Relaxed structures from a DFT study of the 180° domain wall on (010) in polar orthorhombic (Pca21) Hf0.857Y0.071Nb0.071O2

They can include metastable forms and reference structures, such as a clean host or a free molecule. Learned potentials proposed many of the starting structures, and made any amorphous part.

The alloy with the wall at one place (Hf48Nb4O112Y4), relaxed in r2SCAN+rVV10:
168
Lattice="5.0574 5.2408 0 -5.0574 5.2408 0 -0.0902 0.02 35.1678" pbc="T T T"
O -1.294 1.374 0.121
O -3.809 6.491 0.221
O 1.252 6.505 0.195
O -1.283 6.631 0.214
Hf 0.014 2.805 1.154
Hf -2.486 5.073 1.178
Hf 2.532 5.051 1.154
Hf 0.01 8.06 1.15
O 4.375 4.576 1.94
O -3.196 3.34 2.133
O 1.881 3.297 2.115
O -0.589 4.628 2.055
O -0.702 2.032 2.826
O 1.92 5.921 2.88
O -2.993 5.96 2.88
O -0.561 7.264 2.919
Y 0.046 0.145 3.823
Hf 0.033 5.422 3.831
Hf -2.47 7.696 3.878
Hf 2.565 7.694 3.861
O -1.206 3.883 4.776
O 1.298 4.017 4.799
O -3.7 3.943 4.874
O -1.256 9.051 4.953
O -1.208 6.454 5.214
O 1.285 6.588 5.228
O -1.271 1.313 5.318
O 1.35 1.424 5.275
Hf 0.037 2.804 6.159
Hf -2.481 5.065 6.179
Hf 2.546 5.09 6.18
Hf 0.076 7.998 6.183
O -3.123 3.277 7.163
O 1.882 3.331 7.171
O -0.634 4.555 7.154
O -0.571 9.847 7.253
O -0.599 1.901 7.941
O -3.229 5.884 7.933
O 1.876 5.934 7.918
O -0.687 7.176 7.864
Nb -0.011 0.209 8.873
Hf 0.02 5.43 8.873
Hf -2.526 7.698 8.855
Hf 2.548 7.715 8.89
O 1.158 9.135 9.726
O -1.244 3.942 9.762
O 1.276 3.926 9.829
O 3.779 4.048 9.78
O 1.188 1.438 10.143
O 3.825 6.454 10.237
O -1.222 6.57 10.2
O 1.307 6.644 10.287
Hf -0.019 2.841 11.183
Y -2.591 5.123 11.226
Hf 2.504 5.068 11.199
Hf -0.042 8.046 11.177
O 3.101 3.253 12.121
O -1.837 3.208 12.186
O 0.614 4.59 12.159
O 0.479 9.77 12.195
O 0.679 1.9 12.889
O 0.623 7.201 12.938
O 3.122 5.875 12.972
O -1.857 5.927 13.097
Hf -0.064 0.197 13.886
Hf -0.028 5.433 13.891
Hf -2.553 7.683 13.892
Hf 2.49 7.697 13.867
O 1.239 3.869 14.8
O -1.287 4.006 14.889
O 3.759 3.993 14.914
O 1.247 9.127 14.858
O -1.31 1.421 15.27
O -3.842 6.521 15.291
O 1.236 6.501 15.275
O -1.3 6.637 15.408
Hf -0.027 2.838 16.194
Hf -2.591 5.088 16.195
Hf 2.484 5.101 16.203
Hf -0.001 8.039 16.212
O 0.732 4.538 17.106
O -4.462 4.606 17.181
O -1.818 3.428 17.304
O -1.901 8.54 17.357
O 3.174 5.965 17.926
O 0.697 7.252 17.91
O 0.619 2.033 18.023
O -2.157 6.013 17.997
Hf -0.065 0.175 18.895
Y -0.112 5.369 18.873
Nb -2.627 7.693 18.904
Hf 2.451 7.702 18.92
O 3.703 4.022 19.875
O 1.16 9.1 19.887
O 1.238 3.74 20.004
O -1.391 3.97 20.008
O -1.348 1.363 20.301
O -3.904 6.436 20.306
O -1.454 6.739 20.274
O 1.183 6.51 20.402
Hf 2.459 5.081 21.246
Hf -0.098 8.034 21.24
Hf -0.12 2.733 21.27
Hf -2.64 5.056 21.267
O -1.944 3.293 22.293
O 3.13 3.328 22.256
O 0.551 4.582 22.343
O 0.616 9.758 22.269
O 3.149 5.943 22.946
O 0.65 1.913 22.953
O -1.84 5.916 22.96
O 0.54 7.136 23.013
Nb -0.077 5.411 23.947
Hf -2.595 7.704 23.947
Hf 2.417 7.68 23.945
Hf -0.09 0.174 23.955
O 1.156 3.872 24.87
O 3.708 4.029 24.86
O -1.32 4.081 24.878
O 1.183 9.069 24.916
O -1.378 1.408 25.304
O 1.131 6.389 25.26
O -3.88 6.481 25.322
O -1.326 6.632 25.268
Hf -0.108 2.799 26.291
Hf -2.624 5.077 26.297
Hf 2.445 5.051 26.297
Hf -0.091 8.047 26.3
O -1.866 8.576 27.147
O -1.968 3.272 27.204
O 0.647 4.497 27.297
O -4.443 4.55 27.28
O -1.861 5.87 27.934
O 0.434 1.897 27.976
O 3.071 5.9 28.017
O 0.597 7.152 27.987
Hf -0.121 0.184 28.991
Hf -0.107 5.411 29.001
Y -2.659 7.727 28.966
Hf 2.425 7.697 28.968
O -1.409 3.993 29.908
O 1.113 9.059 29.939
O 1.103 3.939 30.028
O 3.659 4.142 30.066
O -1.412 1.403 30.374
O -3.96 6.446 30.388
O 1.199 6.466 30.385
O -1.318 6.57 30.413
Hf -0.128 2.809 31.329
Hf -2.66 5.078 31.314
Nb 2.392 5.093 31.325
Hf -0.147 8.05 31.343
O 2.976 3.326 32.221
O -1.961 3.321 32.285
O 0.603 4.617 32.296
O 0.548 9.805 32.304
O 3.022 5.906 32.919
O 0.514 1.962 33.044
O -1.992 5.943 33.036
O 0.53 7.219 33.042
Hf -0.096 0.178 34.033
Hf -0.118 5.451 34.033
Hf -2.665 7.696 34.013
Hf 2.397 7.741 34.016
O -1.352 9.128 34.815
O -1.347 3.904 34.928
O -3.86 4.008 34.93
O 1.182 4.013 34.92

The alloy with the wall at one place (Hf48Nb4O112Y4), relaxed in r2SCAN+rVV10:
168
Lattice="5.0574 5.2408 0 -5.0574 5.2408 0 -0.0902 0.02 35.1678" pbc="T T T"
O -1.236 1.374 0.115
O -3.75 6.492 0.215
O 1.311 6.506 0.189
O -1.225 6.631 0.209
Hf 0.072 2.805 1.149
Hf 2.59 5.052 1.149
Hf 0.068 8.059 1.147
Hf -2.429 5.074 1.173
O -0.626 9.816 1.936
O -3.14 3.341 2.129
O 1.937 3.299 2.111
O -0.535 4.626 2.052
O -0.645 2.031 2.82
O 1.976 5.921 2.872
O -2.939 5.961 2.872
O -0.506 7.263 2.913
Y 0.104 0.143 3.818
Hf 0.091 5.417 3.826
Hf -2.413 7.694 3.873
Hf 2.624 7.694 3.857
O -1.147 3.876 4.781
O 1.356 4.019 4.8
O -3.642 3.945 4.874
O -1.198 9.044 4.955
O -1.152 6.444 5.203
O 1.341 6.59 5.217
O -1.216 1.304 5.309
O -3.651 6.669 5.268
Hf 0.089 2.793 6.166
Hf -2.429 5.066 6.179
Hf 2.6 5.088 6.173
Hf 0.13 7.989 6.18
O -3.096 3.287 7.177
O 1.911 3.346 7.189
O -0.616 4.532 7.183
O -0.55 9.831 7.28
O -0.655 7.161 7.835
O -0.554 1.891 7.924
O -3.197 5.899 7.911
O 1.904 5.945 7.888
Nb 0.075 0.178 8.876
Hf 0.09 5.42 8.869
Hf -2.454 7.71 8.857
Hf 2.622 7.698 8.874
O -3.807 4.008 9.735
O -1.16 3.803 9.826
O -1.204 9.145 9.817
O 1.347 4.045 9.86
O 1.289 1.45 10.157
O 3.906 6.397 10.205
O -1.13 6.549 10.173
O 1.384 6.651 10.274
Hf 0.083 2.804 11.212
Y -2.447 5.128 11.247
Hf 2.585 5.07 11.23
Hf 0.045 8.039 11.195
O 1.953 3.265 12.178
O -0.467 4.525 12.219
O 1.817 8.489 12.221
O -0.637 9.781 12.213
O -0.693 1.922 12.901
O -0.686 7.134 12.908
O 1.915 5.875 12.991
O -3.25 5.963 13.08
Hf 0.018 0.195 13.902
Hf 0.05 5.419 13.915
Hf -2.499 7.681 13.931
Hf 2.534 7.692 13.877
O -1.268 3.872 14.806
O -3.793 4.002 14.889
O -1.25 9.108 14.903
O 1.288 3.993 14.952
O -1.238 1.274 15.306
O -1.232 6.503 15.295
O 1.296 6.639 15.318
O 1.297 1.411 15.404
Hf -0.021 2.812 16.222
Hf -2.502 5.064 16.2
Hf 2.587 5.111 16.233
Hf 0.024 8.061 16.234
O -0.699 4.552 17.104
O -0.593 9.874 17.178
O -3.2 3.342 17.257
O 1.882 3.352 17.399
O -0.575 2.003 18.028
O -3.098 5.965 18.025
O 2.035 5.976 17.968
O -0.786 7.321 17.987
Hf 0.023 0.173 18.915
Y 0.059 5.387 18.913
Nb -2.528 7.646 18.932
Hf 2.58 7.709 18.942
O 3.774 3.979 19.847
O 1.246 9.138 19.877
O 1.335 3.766 20.02
O -1.288 3.939 19.97
O -1.198 1.217 20.346
O -3.76 6.588 20.291
O -1.301 6.567 20.374
O 1.348 6.653 20.403
Hf -0.019 8.044 21.231
Hf -0.028 2.747 21.268
Hf -2.53 5.056 21.26
Hf 2.547 5.07 21.251
O -4.386 4.554 22.241
O -1.865 8.562 22.246
O -1.879 3.291 22.268
O 0.596 4.612 22.318
O 0.7 1.934 22.963
O -1.81 5.898 23.006
O 3.19 5.937 22.969
O 0.588 7.151 23.016
Nb -0.017 5.423 23.948
Hf 2.485 7.684 23.94
Hf -0.022 0.181 23.95
Hf -2.528 7.705 23.951
O 1.222 3.889 24.856
O 3.777 4.029 24.854
O -1.252 4.076 24.874
O 1.25 9.083 24.903
O -1.309 1.412 25.305
O 1.199 6.405 25.257
O -3.812 6.494 25.324
O -1.255 6.634 25.278
Hf -0.042 2.806 26.287
Hf -2.556 5.081 26.292
Hf 2.512 5.059 26.289
Hf -0.021 8.057 26.297
O -1.803 8.582 27.14
O -1.907 3.276 27.198
O 0.709 4.506 27.287
O -4.379 4.56 27.272
O -1.802 5.872 27.932
O 0.493 1.906 27.975
O 3.132 5.904 28.013
O 0.657 7.159 27.985
Hf -0.059 0.189 28.987
Hf -0.045 5.416 28.996
Y -2.596 7.732 28.961
Hf 2.488 7.701 28.964
O -1.346 3.997 29.902
O 1.175 9.065 29.933
O 1.165 3.944 30.021
O 3.722 4.146 30.06
O -1.349 1.406 30.369
O -3.897 6.45 30.383
O 1.261 6.471 30.381
O -1.256 6.573 30.408
Hf -0.066 2.813 31.324
Hf -2.599 5.081 31.308
Nb 2.453 5.096 31.32
Hf -0.085 8.053 31.337
O 3.036 3.329 32.214
O -1.901 3.324 32.279
O -4.449 4.568 32.298
O 0.664 4.62 32.29
O 3.082 5.909 32.913
O 0.573 1.964 33.038
O -1.932 5.946 33.031
O 0.589 7.221 33.037
Hf -0.037 0.18 34.028
Hf -0.059 5.453 34.028
Hf -2.606 7.698 34.008
Hf 2.456 7.743 34.011
O -1.293 9.129 34.81
O -1.289 3.905 34.922
O -3.802 4.01 34.925
O 1.24 4.015 34.915

The alloy with the wall at one place (Hf48Nb4O112Y4), relaxed in r2SCAN+rVV10:
168
Lattice="5.0574 5.2408 0 -5.0574 5.2408 0 -0.0902 0.02 35.1678" pbc="T T T"
O -1.242 1.371 0.115
O -3.757 6.489 0.215
O 1.304 6.503 0.189
O -1.232 6.628 0.209
Hf 0.066 2.803 1.148
Hf 2.584 5.049 1.149
Hf 0.063 8.057 1.146
Hf -2.435 5.071 1.172
O -0.632 9.813 1.935
O -3.146 3.338 2.129
O 1.931 3.296 2.111
O -0.54 4.624 2.051
O -0.649 2.028 2.82
O 1.972 5.92 2.872
O -2.943 5.959 2.872
O -0.51 7.26 2.913
Y 0.101 0.141 3.818
Hf 0.088 5.415 3.826
Hf -2.416 7.692 3.873
Hf 2.621 7.693 3.857
O -1.148 3.874 4.781
O 1.355 4.018 4.8
O -3.643 3.944 4.874
O -1.2 9.043 4.956
O -1.154 6.442 5.203
O 1.34 6.589 5.217
O -1.217 1.302 5.309
O -3.653 6.668 5.268
Hf 0.088 2.792 6.166
Hf -2.43 5.065 6.179
Hf 2.599 5.086 6.174
Hf 0.13 7.988 6.18
O -3.096 3.286 7.178
O 1.911 3.345 7.19
O -0.616 4.532 7.184
O -0.55 9.83 7.28
O -0.654 7.16 7.835
O -0.553 1.891 7.924
O -3.195 5.898 7.912
O 1.906 5.945 7.889
Nb 0.078 0.177 8.877
Hf 0.094 5.419 8.87
Hf -2.451 7.71 8.858
Hf 2.625 7.698 8.874
O -3.803 4.008 9.737
O -1.156 3.802 9.828
O -1.2 9.143 9.819
O 1.352 4.047 9.863
O 1.293 1.451 10.158
O 3.91 6.396 10.205
O -1.126 6.548 10.174
O 1.388 6.653 10.275
Hf 0.089 2.805 11.215
Y -2.443 5.128 11.247
Hf 2.59 5.07 11.233
Hf 0.049 8.039 11.196
O 1.957 3.267 12.183
O -0.466 4.524 12.223
O 1.818 8.494 12.228
O -0.632 9.782 12.214
O -0.685 1.921 12.903
O -0.681 7.134 12.909
O 1.921 5.879 12.991
O -3.242 5.964 13.08
Hf 0.03 0.193 13.903
Hf 0.057 5.422 13.916
Hf -2.489 7.681 13.934
Hf 2.546 7.696 13.879
O -1.258 3.872 14.818
O -3.78 4.009 14.908
O -1.237 9.106 14.906
O 1.296 4.001 14.955
O -1.226 1.271 15.304
O -1.22 6.497 15.301
O 1.306 6.652 15.313
O 1.307 1.415 15.403
Hf -0.011 2.812 16.218
Hf -2.495 5.071 16.223
Hf 2.594 5.119 16.233
Hf 0.035 8.062 16.24
O -0.715 4.527 17.14
O -0.612 9.864 17.203
O -3.225 3.363 17.303
O 1.887 3.347 17.391
O 2.022 5.993 17.945
O -0.571 1.99 18.011
O -3.081 5.978 18.032
O -0.784 7.301 17.974
Hf 0.064 0.175 18.91
Y 0.063 5.388 18.93
Nb -2.484 7.701 18.93
Hf 2.622 7.699 18.95
O -3.747 4.047 19.941
O -1.214 9.075 19.865
O 1.399 3.925 19.966
O -1.226 3.793 20.074
O -1.149 1.181 20.328
O -3.704 6.655 20.288
O -1.245 6.555 20.428
O 1.394 6.669 20.374
Hf 0.098 2.75 21.297
Hf -2.477 5.084 21.282
Hf 2.605 5.061 21.281
Hf 0.075 8.037 21.262
O -0.606 9.793 22.236
O -3.133 3.325 22.284
O 1.943 3.289 22.277
O -0.538 4.611 22.351
O -0.664 1.941 22.998
O -3.165 5.943 22.996
O 1.843 5.892 23.031
O -0.554 7.155 23.056
Hf 0.036 0.185 23.965
Nb 0.007 5.442 23.979
Hf -2.493 7.71 23.991
Hf 2.534 7.673 23.974
O -1.267 9.244 24.826
O 1.217 3.93 24.852
O -1.257 4.034 24.862
O 1.258 9.117 24.901
O -1.253 1.251 25.342
O -1.218 6.451 25.294
O 1.246 6.591 25.326
O -3.765 6.647 25.357
Hf -0.048 2.812 26.29
Hf -2.56 5.061 26.294
Hf 2.509 5.058 26.278
Hf -0.009 8.07 26.3
O -1.856 8.536 27.082
O -1.956 3.242 27.172
O 0.663 4.527 27.267
O -4.423 4.577 27.253
O 0.44 1.926 28.004
O -1.851 5.84 27.961
O 3.084 5.872 28.037
O 0.599 7.185 28.025
Hf -0.074 0.193 28.997
Hf -0.062 5.415 29
Y -2.605 7.728 28.952
Hf 2.471 7.688 28.97
O -1.354 3.98 29.899
O 1.17 9.072 29.929
O 1.159 3.947 30.014
O 3.716 4.132 30.055
O -1.36 1.392 30.377
O -3.905 6.455 30.387
O 1.251 6.474 30.39
O -1.268 6.565 30.414
Hf -0.072 2.811 31.321
Hf -2.607 5.077 31.306
Nb 2.447 5.088 31.32
Hf -0.091 8.048 31.334
O 3.026 3.325 32.213
O -1.91 3.319 32.277
O -4.46 4.565 32.295
O 0.653 4.616 32.287
O 3.069 5.903 32.916
O 0.563 1.962 33.039
O -1.943 5.941 33.032
O 0.577 7.22 33.038
Hf -0.045 0.177 34.027
Hf -0.066 5.45 34.027
Hf -2.613 7.694 34.008
Hf 2.449 7.739 34.01
O -1.3 9.125 34.809
O -1.296 3.902 34.922
O -3.809 4.007 34.923
O 1.234 4.012 34.914
